Computed values

The initial uptake of HfCl4 with no inhibitor on bare Cu(111) versus amorphous Si3N4 with 4.3 F and 4.3 NH per nm² (precursor supplied at 10 Pa) was studied in transition-state theory on optB88-vdW//r2SCAN+rVV10 (no better than guessing on published processes) (remark: r2SCAN+rVV10 missed its lab check on sticking probabilities; first steps on ideal surfaces, not a film's selectivity; one patch of a glass that a learned potential made; the limits are for a further step that takes 1 s or no time; the slab has a lower form; this approach missed its lab check on selectivity), where its lower limit of log10 of the uptake rate on Cu(111) over that on fluorinated Si3N4 (150 °C) equals -2.7, its lower limit of log10 of the uptake rate on Cu(111) over that on fluorinated Si3N4 (250 °C) equals -4.5, its lower limit of log10 of the uptake rate on Cu(111) over that on fluorinated Si3N4 (350 °C) equals -5.7, its upper limit of log10 of the uptake rate on Cu(111) over that on fluorinated Si3N4 (150 °C) equals 5.4, its upper limit of log10 of the uptake rate on Cu(111) over that on fluorinated Si3N4 (250 °C) equals 5.1 and its upper limit of log10 of the uptake rate on Cu(111) over that on fluorinated Si3N4 (350 °C) equals 4.8.